First-principles data

At the r2SCAN meta-GGA level, TaV7 [I4/mmm] (at 12 GPa) shows a volume of 13.1 Å³/atom.